DFT results

- 4H-SiC [P63mc], Ga on Si's site next to Mg on Si's site, 4H polytype, charge -1, spin 1, on the hexagonal site of Si and the quasi-cubic site of Si, about C1 symmetry, nucleus: Si with 4 C at 1.81 to 1.89 Å, 1.81 Å from the atom with the most spin: r2SCAN on HSE06 geometries (remark: the ground state is unsure) net spin on the atom (in its Voronoi cell) 0.002 electrons
- C [Fd-3m], Al on C's site next to Be on C's site, charge +1, spin 1, about C3v symmetry, nucleus: C with 4 C at 1.53 to 1.54 Å, 2.42 Å from the atom with the most spin, mean of 6 alike: r2SCAN on HSE06 geometries net spin on the atom (in its Voronoi cell) 0.032 electrons
- diamond cubic elemental silicon, Au–Se complex (AuSi–SeSi), charge +1, spin 1, about C3v symmetry, nucleus: Si with 3 Si at 2.33 to 2.34 Å and 1 Au at 2.40 Å, 2.4 Å from the atom with the most spin, mean of 3 alike: HSE06 (remark: the ground state is unsure) net spin on the atom (in its Voronoi cell) 0.264 electrons, net s spin on the atom (in its PAW sphere) 0.012 electrons, net p spin on the atom (in its PAW sphere) 0.096 electrons, net d spin on the atom (in its PAW sphere) 0.004 electrons
- monoclinic zirconium oxide, Ti–O complex (Ti_Zr–Oᵢ), charge -1, spin 1/2, about C1 symmetry, nucleus: Zr with 7 O at 2.06 to 2.28 Å, 3.2 Å from the atom with the most spin: r2SCAN on HSE06 geometries (remark: this charge is never the stable one) net spin on the atom (in its Voronoi cell) -0.006 electrons
- β-trisilicon tetranitride, C–Si complex (CN–SiN), charge +1, spin 1/2, on the N site with 3 Si at a mean 1.73 Å and the N site with 3 Si at a mean 1.73 Å, about C1 symmetry, nucleus: Si with 3 N at 1.70 to 1.72 Å and 1 Si at 2.21 Å, 2.21 Å from the atom with the most spin: PBEsol on HSE06 geometries (remark: this charge is never the stable one) net spin on the atom (in its Voronoi cell) 0.033 electrons
- zinc-blende gallium(III) arsenide, Ir replacing Ga (IrGa), charge 0, spin 1, about Cs symmetry, nucleus: Ga with 4 As at 2.45 to 2.49 Å, 3.99 Å from the atom with the most spin, mean of 2 alike: r2SCAN on HSE06 geometries (remark: the ground state is unsure) net spin on the atom (in its Voronoi cell) 0.017 electrons
- zinc-blende GaP [F-43m], Au on Ga's site, charge +1, spin 3/2, about Td symmetry, nucleus: Ga with 4 P at 2.36 Å, 9.44 Å from the atom with the most spin, mean of 4 alike: DD-PBE0 on HSE06 geometries (remark: the ground state is unsure) net spin on the atom (in its Voronoi cell) 0.000 electrons
- diamond-cubic germanium, substitutional Fe impurity (FeGe), at the measured lattice, charge -2, spin 2, about D2d symmetry, nucleus: Ge with 4 Ge at 2.44 to 2.45 Å, 7.99 Å from the atom with the most spin, mean of 4 alike: HSE06 net spin on the atom (in its Voronoi cell) 0.003 electrons, net p spin on the atom (in its PAW sphere) 0.001 electrons
- rutile stannic oxide [P4₂/mnm], Ca replacing Sn (CaSn), charge -1, spin 1/2, about Cs symmetry, nucleus: Sn with 6 O at 1.96 to 2.14 Å, 2.14 Å from the atom with the most spin: HSE06 net spin on the atom (in its Voronoi cell) -0.006 electrons, net s spin on the atom (in its PAW sphere) -0.003 electrons, net p spin on the atom (in its PAW sphere) -0.007 electrons, net d spin on the atom (in its PAW sphere) -0.003 electrons, net f spin on the atom (in its PAW sphere) 0.001 electrons
- ferroelectric orthorhombic hafnium dioxide, F–F complex (FO–FO), charge +1, spin 1/2, on the O site with 3 Hf at a mean 2.10 Å and the O site with 3 Hf at a mean 2.10 Å, about C1 symmetry, nucleus: Hf with 5 O at 2.05 to 2.31 Å and 2 F at 2.17 to 2.31 Å, with the most spin: r2SCAN on HSE06 geometries (remark: this charge is never the stable one; the electron may be partly the host's own) net spin on the atom (in its Voronoi cell) 0.264 electrons
- tetragonal strontium titanium oxide [I4/mcm], Os replacing Ti (OsTi), charge -1, spin 1/2, about C4h symmetry, nucleus: Ti with 6 O at 1.85 to 2.02 Å, 3.87 Å from the atom with the most spin, mean of 2 alike: r2SCAN on HSE06 geometries (remark: some of the distortion may be the host's own) net spin on the atom (in its Voronoi cell) -0.021 electrons
- θ-Al2O3 [C2/m], Si on Al's site, charge 0, spin 1/2, on the Al site with 4 O at a mean 1.77 Å, about C1 symmetry, nucleus: Si with 4 O at 1.69 to 1.75 Å, part of the defect and with the most spin: r2SCAN on HSE06 geometries (remark: this charge is never the stable one) net spin on the atom (in its Voronoi cell) 0.369 electrons
- zircon-type hafnium orthosilicate, P–vacancy complex (PSi–VHf), charge 0, spin 1/2, about C1 symmetry, nucleus: Hf with 8 O at 1.97 to 2.36 Å, 2.36 Å from the atom with the most spin: DD-PBE0 on HSE06 geometries (remark: this charge is never the stable one) net spin on the atom (in its Voronoi cell) -0.008 electrons
- ZB indium(III) phosphide, Cd–Cd complex (CdIn–CdIn), charge -1, spin 1/2, about C2v symmetry, nucleus: P with 4 In at 2.56 to 2.57 Å, 8.34 Å from the atom with the most spin, mean of 2 alike: HSE06 (remark: probably depends on the cell's size) net spin on the atom (in its Voronoi cell) 0.026 electrons, net s spin on the atom (in its PAW sphere) 0.001 electrons, net p spin on the atom (in its PAW sphere) 0.016 electrons
- zinc-blende SiGe [F-43m], Cd on Si's site, an ordered alloy, charge 0, spin 1, about C3v symmetry, nucleus: Ge with 3 Si at 2.36 to 2.38 Å and 1 Cd at 2.60 Å, with the most spin, mean of 3 alike: DD-PBE0 on HSE06 geometries (remark: the ground state is unsure; probably depends on the cell's size) net spin on the atom (in its Voronoi cell) 0.191 electrons
- hexagonal lanthanum(III) oxide [P3̄m1], F–vacancy complex (FO–VLa), charge -3, spin 1/2, on the O site with 4 La at a mean 2.39 Å, about Cs symmetry, nucleus: La with 7 O at 2.33 to 2.70 Å, 3.87 Å from the atom with the most spin, mean of 2 alike: r2SCAN on HSE06 geometries net spin on the atom (in its Voronoi cell) 0.007 electrons
- hafnium zirconate (HfZrO₄) [Pc], Ga–W complex (GaHf–WHf), polar orthorhombic phase, Hf and Zr in alternate (001) planes, charge 0, spin 1/2, about C1 symmetry, nucleus: W with 7 O at 1.89 to 2.28 Å, part of the defect and with the most spin: DD-PBE0 on HSE06 geometries net spin on the atom (in its Voronoi cell) 0.745 electrons
- rutile titania, Fe replacing Ti (FeTi), charge -1, spin 5/2, about D2h symmetry, nucleus: Ti with 6 O at 1.90 to 2.05 Å, 3.51 Å from the atom with the most spin, mean of 4 alike: DD-PBE0 on HSE06 geometries net spin on the atom (in its Voronoi cell) 0.015 electrons
- Si2N2O [Cmc21], Co on Si's site, charge -1, spin 2, about C1 symmetry, nucleus: Si with 1 O at 1.63 Å and 3 N at 1.68 to 1.73 Å, 3.01 Å from the atom with the most spin: DD-PBE0 on HSE06 geometries net spin on the atom (in its Voronoi cell) 0.009 electrons
- cubic Y2O3 [Ia-3], Ni on Y's site, charge 0, spin 1/2, on the Y site with 6 O at a mean 2.28 Å, about Ci symmetry, nucleus: Y with 6 O at 2.23 to 2.34 Å, 3.96 Å from the atom with the most spin, mean of 2 alike: DD-PBE0 on HSE06 geometries net spin on the atom (in its Voronoi cell) 0.000 electrons
- MgO [Fm-3m], F on O's site next to interstitial H, charge +1, spin 1/2, about C3v symmetry, nucleus: F with 1 H at 1.98 Å and 3 Mg at 2.05 Å, part of the defect, 1.98 Å from the atom with the most spin: r2SCAN on HSE06 geometries (remark: this charge is never the stable one) net spin on the atom (in its Voronoi cell) 0.049 electrons
- zircon-type ZrSiO₄, F–P complex (FO–PSi), charge -1, spin 1/2, about C1 symmetry, nucleus: Zr with 1 F at 2.10 Å and 7 O at 2.17 to 2.33 Å, 3.47 Å from the atom with the most spin: r2SCAN on HSE06 geometries (remark: this charge is never the stable one) net spin on the atom (in its Voronoi cell) 0.263 electrons
- hexagonal gallium(III) nitride, Cd–S complex (CdGa–SN), charge +1, spin 1/2, about C1 symmetry, nucleus: Cd with 3 N at 2.10 to 2.21 Å and 1 S at 2.40 Å, part of the defect, 2.21 Å from the atom with the most spin: HSE06 net spin on the atom (in its Voronoi cell) 0.037 electrons, net s spin on the atom (in its PAW sphere) -0.016 electrons, net p spin on the atom (in its PAW sphere) 0.026 electrons, net d spin on the atom (in its PAW sphere) 0.038 electrons, net f spin on the atom (in its PAW sphere) 0.002 electrons